Computed values

Calculations on the Yb-Pd-Cd compound YbPdCd (P-62m, No. 189) with r2SCAN yield a net magnetization of 0.0 μB per atom.